Simulation summary

TiSnS4 (001) surface (space group P21/c, #14), d_slab = 6.1 Å by HSE06 (remark: doubtful: the cells may differ in a second way, such as a distortion that only some of them made, so their differences needn't come from the stated change) -> ionization energy 5.91 eV